Task: estimate the HSE06 on r²SCAN geometries result for the P63mc phase of GaN incorporating 1.2×10²¹ P atoms per cm³ in place of 2.78% of its N atoms (periodic array of neutral dopants, at the undoped r2SCAN lattice, no spin-orbit coupling) (remark: not checked against measurements; the valence band edge is ill-defined).
Answer: valence band edge shift due to doping (lowest split component) -0.233 eV, spectral weight of the lowest VBM-derived level 49 %, doping shift ΔEv of the second-lowest-energy component of the split VB edge 0.379 eV and spectral weight of the second-lowest VBM-derived level 47 %

Q: What does LAK on r²SCAN geometries give for 4H-SiC (P63mc) with Bi on 1.56% of the C sites (7.6×10²⁰ cm⁻³) (periodic array of neutral dopants, site beside 4 Si (hexagonal), at the undoped r2SCAN lattice, site symmetry 3m, no spin-orbit coupling) (remark: not checked against measurements; another form is close in energy, and other methods may prefer it; its carriers are neither clearly free nor bound; the valence band edge is ill-defined)?
A: The valence band edge shift due to doping (lowest split component) is -0.169 eV, the spectral weight of the lowest VBM-derived level is 69 %, the doping shift ΔEv of the second-lowest-energy component of the split VB edge is 0.602 eV and the spectral weight of the second-lowest VBM-derived level is 26 %.

Q: What does LAK on r²SCAN geometries give for 3C-SiC (F-43m) with O on 6.25% of the Si sites (3.0×10²¹ cm⁻³) (periodic array of neutral dopants, at the undoped r2SCAN lattice, site symmetry mm2, no spin-orbit coupling) (remark: not checked against measurements)?
A: The majority-spin VB edge shift (doped − undoped), lowest split level is -0.256 eV, the spectral weight w of the lowest-lying sublevel of the majority-spin valence-band edge is 29 %, the doping-induced shift of the second-lowest level of the split valence band edge (majority spin) is 0.016 eV, the majority-spin spectral weight carried by the second-lowest level arising from the splitting of the valence band maximum (VBM) is 30 %, the shift on doping of the third-lowest level into which the valence band edge splits, majority spin is 0.104 eV and the spectral weight of the third-lowest component of the split valence band edge, spin majority is 17 %.

Task: estimate the LAK on r²SCAN geometries result for 3C-SiC (F-43m) with Mn on 3.12% of the Si sites (1.5×10²¹ cm⁻³) (periodic array of neutral dopants, at the undoped r2SCAN lattice, no spin-orbit coupling) (remark: not checked against measurements).
Answer: majority-spin VB edge shift (doped − undoped), lowest split level -0.179 eV, spectral weight w of the lowest-lying sublevel of the majority-spin valence-band edge 83 %, doping-induced shift of the second-lowest level of the split valence band edge (majority spin) 1.529 eV and majority-spin spectral weight carried by the second-lowest level arising from the splitting of the valence band maximum (VBM) 11 %

Task: estimate the DFT (r2SCAN) result for the P63mc phase of InN incorporating 2.0×10²¹ Te atoms per cm³ in place of 6.25% of its N atoms (periodic array of neutral dopants, at the undoped r2SCAN lattice, no spin-orbit coupling) (remark: not checked against measurements).
Answer: valence band edge shift due to doping (lowest split component) -0.271 eV, spectral weight of the lowest VBM-derived level 24 %, doping shift ΔEv of the second-lowest-energy component of the split VB edge 0.172 eV and spectral weight of the second-lowest VBM-derived level 61 %

Task: estimate the HSE06 on r²SCAN geometries result for anatase TiO2 (I41/amd) with Si on 6.25% of the Ti sites (1.8×10²¹ cm⁻³) (periodic array of neutral dopants, at the undoped r2SCAN lattice, no spin-orbit coupling) (remark: not checked against measurements).
Answer: valence band edge shift due to doping (lowest split component) -0.040 eV, spectral weight of the lowest VBM-derived level 52 %, doping shift ΔEv of the second-lowest-energy component of the split VB edge 0.208 eV and spectral weight of the second-lowest VBM-derived level 42 %

Task: estimate the HSE06 on r²SCAN geometries result for AlN (P63mc) with C on 6.25% of the Al sites (3.0×10²¹ cm⁻³) (periodic array of neutral dopants, at the undoped r2SCAN lattice, site symmetry m, no spin-orbit coupling) (remark: not checked against measurements).
Answer: majority-spin VB edge shift (doped − undoped), lowest split level -0.086 eV, spectral weight w of the lowest-lying sublevel of the majority-spin valence-band edge 67 %, doping-induced shift of the second-lowest level of the split valence band edge (majority spin) 0.501 eV and majority-spin spectral weight carried by the second-lowest level arising from the splitting of the valence band maximum (VBM) 17 %

Q: What does LAK on r²SCAN geometries give for MgZnO2 (Pmc21) with Mo on 12.5% of the Mg sites (2.6×10²¹ cm⁻³) (ordered alloy, periodic array of neutral dopants, at the undoped r2SCAN lattice, site symmetry 1, no spin-orbit coupling) (remark: not checked against measurements; the host is distorted throughout the cell; another form is close in energy, and other methods may prefer it)?
A: The change in energy with doping of the lowest level split from the top of the valence band, for minority spin is -0.438 eV, the spectral weight of the lowest-energy component of the split valence band maximum in the minority-spin channel is 18 %, the shift due to doping of the second-lowest minority-spin level arising from the splitting of the valence band maximum (VBM) is 0.053 eV and the share of the valence-band-edge spectral weight in its second-lowest split component (minority spin) is 53 %.

Q: What does TASK on r²SCAN geometries give for InGaZnO4 (R3m) with Ti on 25% of the Zn sites (3.1×10²¹ cm⁻³) (crystal with Ga and Zn in separate layers, periodic array of neutral dopants, at the undoped r2SCAN lattice, site symmetry m, no spin-orbit coupling) (remark: not checked against measurements; another form is close in energy, and other methods may prefer it; dopant states pin the Fermi level, so the carrier count is an estimate; the valence band edge is ill-defined)?
A: The majority-spin VB edge shift (doped − undoped), lowest split level is -1.102 eV, the spectral weight w of the lowest-lying sublevel of the majority-spin valence-band edge is 8 %, the doping-induced shift of the second-lowest level of the split valence band edge (majority spin) is -0.965 eV, the majority-spin spectral weight carried by the second-lowest level arising from the splitting of the valence band maximum (VBM) is 11 %, the shift on doping of the third-lowest level into which the valence band edge splits, majority spin is -0.475 eV and the spectral weight of the third-lowest component of the split valence band edge, spin majority is 42 %.

Task: estimate the DFT (r2SCAN) result for cadmium-doped 4H-SiC (P6_3mc) containing 3.0×10²¹ cm⁻³ of substitutional Cd_C (6.25% of that sublattice) (periodic array of neutral dopants, site beside 4 Si (hexagonal), at the undoped r2SCAN lattice, site symmetry 3m, no spin-orbit coupling) (remark: not checked against measurements; the structure may be peculiar to so small a cell; another form is close in energy, and other methods may prefer it).
Answer: valence band edge shift due to doping (lowest split component) -0.265 eV, spectral weight of the lowest VBM-derived level 71 %, doping shift ΔEv of the second-lowest-energy component of the split VB edge 4.079 eV and spectral weight of the second-lowest VBM-derived level 8 %

Q: What does TASK on r²SCAN geometries give for substitutionally F-doped Zn2SnO4 (P4122) (3.12% of O sites, 1.5×10²¹ cm⁻³) (periodic array of neutral dopants, site beside 3 Zn and 1 Sn, at the undoped r2SCAN lattice, site symmetry 1, no spin-orbit coupling) (remark: not checked against measurements; another form is close in energy, and other methods may prefer it)?
A: The valence band edge shift due to doping (lowest split component) is -0.041 eV, the spectral weight of the lowest VBM-derived level is 40 %, the doping shift ΔEv of the second-lowest-energy component of the split VB edge is 0.019 eV and the spectral weight of the second-lowest VBM-derived level is 37 %.

Q: What does TASK on r²SCAN geometries give for BAs (F-43m) with O on 3.12% of the As sites (1.1×10²¹ cm⁻³) (periodic array of neutral dopants, at the undoped r2SCAN lattice, site symmetry mm2, no spin-orbit coupling) (remark: not checked against measurements; another form is close in energy, and other methods may prefer it)?
A: The majority-spin VB edge shift (doped − undoped), lowest split level is -0.427 eV, the spectral weight w of the lowest-lying sublevel of the majority-spin valence-band edge is 8 %, the doping-induced shift of the second-lowest level of the split valence band edge (majority spin) is -0.268 eV, the majority-spin spectral weight carried by the second-lowest level arising from the splitting of the valence band maximum (VBM) is 19 %, the shift on doping of the third-lowest level into which the valence band edge splits, majority spin is -0.226 eV and the spectral weight of the third-lowest component of the split valence band edge, spin majority is 30 %.